First-principles data

Calculations on a substitutional rubidium impurity at the barium site in Ba₂PbB₆O₁₂ [No. 148] (1 out of 4) with r2SCAN+rVV10 yield a net spin magnetization integrated over the cell of 1 Bohr magnetons and a maximum local spin moment of 0.220 Bohr magnetons.

Calculations on a neutral oxygen-site vacancy (6-fold site) in Na₄NpO₅ [No. 87] (cell size N_atoms = 30) with GGA-PBEsol yield a net spin magnetization integrated over the cell of 3 Bohr magnetons and a maximum local spin moment of 0.958 Bohr magnetons.

Calculations on a neutral phosphorus-site vacancy (site 2 of 3) in Ga₅AlP₃Sb₃ [No. 25] (cell size N_atoms = 24) with HSE (remark: doubtful) yield a net spin magnetization integrated over the cell of 0.000 Bohr magnetons and a maximum local spin moment of 0.000 Bohr magnetons.

With GGA-PBEsol, we obtain for a substitutional cobalt impurity at the titanium site in titanium dioxide-II [No. 60] (6.25% Co substitution) a net spin magnetization integrated over the cell of 1 Bohr magnetons and a maximum local spin moment of 0.662 Bohr magnetons.

With GGA-PBEsol, we obtain for a neutral native iodine interstitial in ordered Cs₀.₅Li₀.₅I [No. 129] (cell size N_atoms = 64) a net spin magnetization integrated over the cell of 1 Bohr magnetons and a maximum local spin moment of 0.415 Bohr magnetons.

Calculations on a substitutional aluminum impurity at the zinc site in Ba₂ZnNAs [No. 11] (1 out of 8) with HSE03 (remark: doubtful) yield a net spin magnetization integrated over the cell of 1 Bohr magnetons.

With HSE, we obtain for a substitutional indium impurity at the iridium site (site 3 of 4) in 9M-barium iridate (1 out of 6) a net spin magnetization integrated over the cell of 4 Bohr magnetons and a maximum local spin moment of 0.853 Bohr magnetons.

With HSE, we obtain for a neutral K vacancy in K3B6O10Cl [R3m] (60-atom cell) (remark: doubtful) a net spin magnetization integrated over the cell of 1 Bohr magnetons.

Calculations on Ir substituting for Ni in BaNiO2 [Cmcm] (12.5% Ir) with r²SCAN yield a net spin magnetization integrated over the cell of 1 Bohr magnetons and a maximum local spin moment of 0.355 Bohr magnetons.

Calculations on a neutral Ga vacancy (site 2 of 3) in In5Ga3Se4S4 [P3m1] (48-atom cell) with DFT-LDA (remark: doubtful: the moment doesn't fit the electron count, so bands are partly filled on this k-mesh) yield a net spin magnetization integrated over the cell of 0.527 Bohr magnetons and a maximum local spin moment of 0.074 Bohr magnetons.

Calculations on a neutral native barium interstitial in BaIrPtO₆ [No. 149] (cell size N_atoms = 27) with r²SCAN yield a net spin magnetization integrated over the cell of 6.923 Bohr magnetons and a maximum local spin moment of 0.943 Bohr magnetons.

Calculations on a substitutional manganese impurity at the vanadium site in Ti₄VN₄ [No. 87] (1 out of 4) with HISS yield a net spin magnetization integrated over the cell of 6.326 Bohr magnetons and a maximum local spin moment of 2.680 Bohr magnetons.

Calculations on a substitutional silicon impurity at the arsenic site (site 3 of 3) in In₆AlPAs₆ [No. 44] (1 out of 12) with BLYP (remark: doubtful) yield a net spin magnetization integrated over the cell of 0.360 Bohr magnetons and a maximum local spin moment of 0.031 Bohr magnetons.

With r2SCAN+D3(BJ), we obtain for a substitutional antimony impurity at the sulfur site in ordered MgS₀.₂₅Te₀.₇₅ [No. 31] (1 out of 4) a net spin magnetization integrated over the cell of 1 Bohr magnetons and a maximum local spin moment of 0.278 Bohr magnetons.

With r2SCAN+rVV10, we obtain for a neutral O vacancy (next to 1 Ca, 1 In and 1 Os) in Ca2OsInO6 [P21/c] (40-atom cell) (remark: not the ground state) a net spin magnetization integrated over the cell of 12 Bohr magnetons and a maximum local spin moment of 1.611 Bohr magnetons.

Calculations on a substitutional chlorine impurity at the fluorine site (site 1 of 3) in NiBF₅ [No. 15] (1 out of 20) with AM05+U (remark: not the ground state) yield a net spin magnetization integrated over the cell of 8 Bohr magnetons and a maximum local spin moment of 1.859 Bohr magnetons.

With Hartree-Fock, we obtain for a substitutional indium impurity at the platinum site in Ca₇CuPt₂O₁₂ [No. 5] (1 out of 4) a net spin magnetization integrated over the cell of 1 Bohr magnetons and a maximum local spin moment of 0.926 Bohr magnetons.

Calculations on a neutral thallium-site vacancy in TlGaF₆ [No. 148] (cell size N_atoms = 32) with r²SCAN yield a net spin magnetization integrated over the cell of 3 Bohr magnetons and a maximum local spin moment of 0.400 Bohr magnetons.

Calculations on Er substituting for Zr in ZrGeO4 [I41/a] (1 in 4) with OFR2 yield a net spin magnetization integrated over the cell of 3.99 Bohr magnetons and a maximum local spin moment of 3.027 Bohr magnetons.

With DFT-LDA, we obtain for a substitutional gold impurity at the zirconium site in orthorhombic perovskite calcium zirconate (1 out of 8) (remark: doubtful) a net spin magnetization integrated over the cell of 0.332 Bohr magnetons and a maximum local spin moment of 0.120 Bohr magnetons.

Calculations on a substitutional nickel impurity at the iridium site in NaBaIrH₆ [No. 216] (1 out of 4) with BLYP (remark: doubtful: the moment doesn't fit the electron count, so bands are partly filled on this k-mesh) yield a net spin magnetization integrated over the cell of 0.849 Bohr magnetons and a maximum local spin moment of 0.313 Bohr magnetons.

With r2SCAN+rVV10, we obtain for a substitutional lead impurity at the aluminum site in Ca₃Al₃Si₂NbO₁₄ [No. 150] (1 out of 6) a net spin magnetization integrated over the cell of 1 Bohr magnetons and a maximum local spin moment of 0.181 Bohr magnetons.

With AM05, we obtain for a substitutional germanium impurity at the aluminum site in double perovskite strontium aluminum niobate (1 out of 4) (remark: doubtful) a net spin magnetization integrated over the cell of 0.018 Bohr magnetons and a maximum local spin moment of 0.006 Bohr magnetons.

Calculations on a substitutional selenium impurity at the nitrogen site (site 2 of 3) in SrZnC₂N₄ [No. 11] (1 out of 16) with DFT-LDA yield a net spin magnetization integrated over the cell of 0.999 Bohr magnetons and a maximum local spin moment of 0.247 Bohr magnetons.

Calculations on a substitutional tantalum impurity at the thorium site in thorium nitride fluoride [No. 166] (1 out of 8) with MGGAC yield a net spin magnetization integrated over the cell of 0.998 Bohr magnetons and a maximum local spin moment of 0.087 Bohr magnetons.

With r²SCAN, we obtain for a neutral silicon-site vacancy (site 3 of 7) in GeSi₁₁ [No. 146] (cell size N_atoms = 48) a net spin magnetization integrated over the cell of 2 Bohr magnetons and a maximum local spin moment of 0.262 Bohr magnetons.

Calculations on a substitutional phosphorus impurity at the selenium site (site 2 of 6) in Mg₃CdZn₂Se₆ [No. 8] (1 out of 18) with BEEF-vdW yield a net spin magnetization integrated over the cell of 0.998 Bohr magnetons and a maximum local spin moment of 0.266 Bohr magnetons.

With DFT-LDA, we obtain for a substitutional titanium impurity at the bismuth site (3-fold site) in pilsenite (Bi₄Te₃) (1 out of 16) (remark: doubtful: the moment doesn't fit the electron count, so bands are partly filled on this k-mesh) a net spin magnetization integrated over the cell of 0.792 Bohr magnetons and a maximum local spin moment of 0.671 Bohr magnetons.

With GGA-PBEsol, we obtain for a substitutional germanium impurity at the arsenic site in SrAuAs [No. 194] (1 out of 8) (remark: doubtful) a net spin magnetization integrated over the cell of 0.246 Bohr magnetons and a maximum local spin moment of 0.021 Bohr magnetons.

With WC, we obtain for a substitutional gold impurity at the cadmium site (site 2 of 2) in ordered CdIn₀.₅Al₁.₅O₄ [No. 8] (1 out of 4) a net spin magnetization integrated over the cell of 1 Bohr magnetons and a maximum local spin moment of 0.257 Bohr magnetons.

Calculations on a neutral Sb vacancy in Cs2SnSb2 [C2/c] (30-atom cell) with GGA-PBEsol yield a net spin magnetization integrated over the cell of 1 Bohr magnetons and a maximum local spin moment of 0.097 Bohr magnetons.

Calculations on a substitutional silver impurity at the titanium site (site 1 of 2) in hexagonal barium titanate (1 out of 6) with GGA-PBEsol yield a net spin magnetization integrated over the cell of 1 Bohr magnetons and a maximum local spin moment of 0.336 Bohr magnetons.